## RbNa₂NbO₄ [I-42m]
r2SCAN results
m_h (∥ ab): 6.7 m0
m_h* along c: 13 m0

## Tl3NdPm2Te6 [C2/m]
r2SCAN+rVV10 results
hole effective mass perpendicular to the ab plane: 0.19 m0
hole effective mass along b: 0.25 m0
effective mass of holes in the a direction: 0.25 m0

## Sr₂ScNpO₆ [P2₁/c]
r2SCAN results
hole effective mass at 19° from the a* axis: 5.1 m0
hole effective mass along b: 6.0 m0

## Ba2CoTiO6 [C2/m]
r2SCAN+U results
hole effective mass along b: 3.8 m0
hole effective mass m_h* at 4° from [100]: 4.6 m0
valence-band hole effective mass at an angle of 4° to the reciprocal axis c*: 7.1 m0

## CuAuCl4 [C2/c]
r2SCAN+rVV10 results
hole effective mass at 9° from the a* axis: 2.6 m0
hole effective mass along b: 6.2 m0
hole effective mass at 9° from the c axis: 7.0 m0

## CsRbAs₂P [Fmmm]
r2SCAN+rVV10 results
hole effective mass along b: 0.42 m0
m_h* along c: 0.89 m0
effective mass of holes in the a direction: 0.99 m0

## Tl3DyTm2Se6 [C2/m]
r2SCAN+rVV10 results
hole effective mass perpendicular to the ab plane: 0.15 m0
hole effective mass along b: 0.47 m0
effective mass of holes in the a direction: 0.47 m0

## AgMg(CO3)2 [P-1]
r2SCAN results
hole effective mass m_h* at 2° from [100]: 1.6 m0
hole mass m_h at 27 degrees from [01−1]: 9.0 m0
valence-band hole effective mass at an angle of 18° to the reciprocal axis c*: 44 m0

## WO(PO₄) [Fddd]
r2SCAN+U results
effective mass of holes in the a direction: 1.6 m0
hole effective mass along b: 3.8 m0
m_h* along c: 4.0 m0

## C₆H₅N₃O₂ [P2₁2₁2₁]
r2SCAN+rVV10 results
effective mass of holes in the a direction: 4.7 m0
hole effective mass along b: 26 m0

## AgRuH₂Cl₈ [P-1]
r2SCAN+rVV10 results
m_h* along c: 1.5 m0
hole mass m_h at 2 degrees from [110]: 3.3 m0

## rhombohedral DyOF
r2SCAN results
m_h (∥ ab): 1.8 m0

## K₂Cr₂GeS₆ [C2/m]
r2SCAN results
hole effective mass along b: 1.1 m0
effective mass of holes in the a direction: 2.1 m0

## SrLaNiRuO₆ [Pc]
r2SCAN+U results
hole effective mass perpendicular to the ab plane: 3.4 m0
effective mass of holes in the a direction: 21 m0
hole effective mass along b: 33 m0

## CsKPoO₃ [P-3m1]
r2SCAN results
m_h (∥ ab): 22 m0
m_h* along c: 1.8 m0

## SrLaON [Pbcm]
r2SCAN results
m_h* along c: 0.37 m0
hole effective mass along b: 3.3 m0

## Rb2VTe3 [P-1]
r2SCAN+rVV10 results
hole effective mass m_h* at 3° from [100]: 3.5 m0
hole mass m_h at 11 degrees from [1−1−1]: 12 m0
hole mass m_h at 22 degrees from [01−1]: 18 m0

## C16H16O6 [P-1]
r2SCAN+rVV10 results
hole mass m_h at 14 degrees from [10−1]: 2.9 m0
effective mass of holes at 14° to the b-axis: 3.6 m0
hole mass m_h at 20 degrees from [1−11]: 7.2 m0

## Sc2Cr2O7 [C2/m]
r2SCAN+U results
hole mass m_h at 9 degrees from [10−1]: 6.1 m0
hole effective mass along b: 14 m0
hole mass m_h at 22 degrees from [101]: 17 m0

## Ag4SiS4 [C2]
r2SCAN results
hole effective mass along b: 0.98 m0
hole effective mass at 5° from the c axis: 1.1 m0
hole effective mass at 5° from the a* axis: 17 m0

## Rb3NaRu2O8 [P-3m1]
r2SCAN results
m_h (∥ ab): 13 m0
m_h* along c: 29 m0

## C₁₃H₂₁BrMgO [P-1]
r2SCAN+rVV10 results
hole mass m_h at 3 degrees from [1−1−1]: 3.9 m0
effective mass of holes at 24° to the b-axis: 49 m0

## RbTlMo2O8 [P-3m1]
r2SCAN results
m_h (∥ ab): 4.0 m0
m_h* along c: 6.1 m0

## Cs₂CuCdBr₆ [I4/mmm]
r2SCAN+rVV10 results
m_h (∥ ab): 0.96 m0
m_h* along c: 1.1 m0

## BaGa2Si2O8 [C2/c]
r2SCAN results
hole effective mass at 20° from the c axis: 19 m0

## KNa2GaI4 [P2/m]
r2SCAN+rVV10 results
valence-band hole effective mass at an angle of 10° to the reciprocal axis c*: 0.80 m0
hole effective mass along b: 1.8 m0
hole effective mass m_h* at 10° from [100]: 4.3 m0

## Mn(SO4)(OH)·2H2O [P21/c]
r2SCAN+U+rVV10 results
hole effective mass along b: 3.8 m0
hole effective mass m_h* at 4° from [100]: 12 m0

## K₂Sr₃I₈ [C2/m]
r2SCAN+rVV10 results
hole effective mass at 2° from the a* axis: 4.8 m0
hole effective mass along b: 7.5 m0
hole effective mass at 2° from the c axis: 17 m0

## LaEuZr₂O₇ [Imma]
r2SCAN results
effective mass of holes in the a direction: 2.1 m0
hole effective mass along b: 14 m0
m_h* along c: 16 m0

## AgAuCl₂ [C2/m]
r2SCAN+rVV10 results
hole effective mass along b: 0.70 m0
hole effective mass at 11° from the c axis: 1.7 m0
hole effective mass at 11° from the a* axis: 2.5 m0

## K3ErBi2S6 [C2/m]
r2SCAN+rVV10 results
hole effective mass along b: 0.64 m0
effective mass of holes in the a direction: 0.68 m0

## Ga₂ZrI₆ [R-3]
r2SCAN+rVV10 results
m_h (∥ ab): 0.38 m0
m_h* along c: 1.9 m0